Calculated properties

With SevenNet-l3i5 (machine-learned potential), we obtain for the (010) orthorhombic BeGeN2 surface (space group Pna2_1) (5.9 Å slab) a surface formation energy of 1.91 J/m2.

Calculations on the point defect V_H⁰ in rhombohedral BiInRbH (space group R3m) (32-atom host supercell, chemical potentials taken from the elemental phases) with N12 (remark: doubtful: it includes the strain energy of another functional's geometry) yield a formation enthalpy of 0.34 eV.

Calculations on the (001) monoclinic AuKS3 surface (space group C2/c) (10.3 Å slab) with DFT (r2SCAN) yield a conduction band minimum below the vacuum level of 3.02 eV.

Calculations on monoclinic PbGeSi7C (space group Pm) with PET-MAD-S 1.6 (machine-learned potential) yield a volume of 20.1 Å^3/atom.

With hybrid DFT (HSE06), we obtain for TiNb2Si3Ge3 (space group C2) a N(E) within ~0.4 eV of E_F of 0.230 states/eV per atom, a shear modulus (VRH average) of 135.9 GPa, an isotropic Young's modulus in the Voigt–Reuss–Hill (VRH) scheme of 320.7 GPa, a highest phonon frequency at q = 0 for the cell used in the calculation of 362.0 cm⁻¹, a Poisson's ratio (Hill) of 0.180 and a speed of sound (longitudinal, polycrystalline) of 7.276 km/s.

Calculations on monoclinic ordered Zn0.5Hg1.5GeTe4 (space group C2) with PET-OMAD-S (machine-learned potential) yield an E_form of -0.11 eV per atom.

With hybrid DFT (HSE06), we obtain for the point defect Li_Ga (site 2 of 3) in rhombohedral Ga7Te10 (space group R32) (1 in every 14 substituted) a ΔE_sub of -0.74 eV.

Calculations on the (110) tetragonal AuNiTi2 surface (space group P4mm) (6.7 Å slab) with hybrid DFT (HSE06) yield a work function Φ of 4.33 eV.

Calculations on the point defect H_i⁰ in orthorhombic PbSr3Te4 (space group Pmmm) (32-atom host supercell, chemical potentials taken from the elemental phases) with DFT (r2SCAN) yield a formation enthalpy of 1.76 eV.

Calculations on the (11-20) rhombohedral ordered Cd0.8Zn0.2Se0.4Te0.6 surface (space group R3m) (6.6 Å slab) with AM05 yield an ionization potential of 5.40 eV.

Calculations on hexagonal CoNbSi (space group P-62m) with MACE-MPA-0 (machine-learned potential) yield a volume of 13.4 Å^3/atom.

Calculations on the (001) surface plane of tetragonal CdAs2 (cadmium diarsenide) (space group P4_12_12) (20.6 Å slab) with DFT-PBEsol yield an ionization potential of 4.60 eV.